First-principles data

| crystal | symmetry | case | theory | remark | result |
|---|---|---|---|---|---|
| rhombohedral rubidium scandium bromide (Rb₃ScBr₆) | R-3 | - | DFT (r2SCAN) | - | cell length a 8.408 Å; c-axis lattice parameter 18.96 Å; crystallographic density D_x 3.350 g/cm³; avg. NN distance r_NN 2.892 Å |
| trigonal scandium zirconium tin nitride (ScZrSnN) | P-3m1 | - | r²SCAN+SOC | - | enthalpy of formation -1.33 eV atom⁻¹ |
| tetragonal intermetallic Au₄Ga₃ | I4/mmm | - | PET-OMat-S (machine-learned potential) | - | lowest optical-branch frequency at the BZ center (negative for an imaginary mode) 13.54 cm^-1 |
| Sr2ScAuO6 | Fm-3m | - | MACE-MPA-0 (machine-learned potential) | without LO-TO splitting | highest phonon wavenumber at q = 0 (without LO–TO splitting) 700 cm^-1 |
| InAlGa2P4 | Pmm2 | - | DFT (PBEsol) | - | average volume per atom 21.4 Å³/atom |
| BaAu3Si | I4mm | - | DFT (PBEsol) | - | average volume per atom 21.8 Å³/atom |
| tetragonal manganese gallium silicide (Mn₂GaSi) | P4/mmm | on the lattice of Mn2AlSi | DFT (PBEsol) | - | net spin moment 0.63 μ_B/atom |
| orthorhombic intermetallic Ca₂Au | Cmce | - | DFT (PBEsol) | - | average volume per atom 32.7 Å³/atom |
| tetragonal Bi₃O₄I | P4/mmm | - | LAK | doubtful: it includes the strain energy of another functional's geometry | enthalpy of formation -1.29 eV atom⁻¹ |
| hexagonal cesium lutetium selenide (CsLuSe₂) | P6₃/mmc | on the lattice of CsLuS2 | r²SCAN+D3(BJ)-ATM | without LO-TO splitting | highest phonon wavenumber at q = 0 (without LO–TO splitting) 221 cm^-1 |
| V5Ru3 | Cmmm | - | HSE12 | - | calculated bandgap energy 0.00 eV |
| Ru3Zn | I4/mmm | - | r²SCAN+SOC | - | average volume per atom 13.5 Å³/atom |
| trigonal TiRe₃S₅Te₃ | P3m1 | - | r²SCAN+D3(BJ) | - | crystallographic density D_x 7.733 g/cm³; avg. NN distance r_NN 2.472 Å; cell length a 3.350 Å; c-axis lattice parameter 25.40 Å; Re-site bond length averaged over the 6 nearest neighbours 2.502 Å |
| trigonal strontium manganese phosphide (SrMn₂P₂) | P-3m1 | - | DFT (PBEsol) | - | enthalpy of formation -0.66 eV atom⁻¹ |
| trigonal Ga₄In₂PSb₅ | P3m1 | -1.2% biaxial strain in the (11-20) plane | DFT (r2SCAN) | without LO-TO splitting | highest phonon wavenumber at q = 0 (without LO–TO splitting) 350 cm^-1 |
| rhombohedral Ga₅N₄P | R3m | - | DFT (PBEsol) | - | lowest optical-branch frequency at the BZ center (negative for an imaginary mode) 63.39 cm^-1 |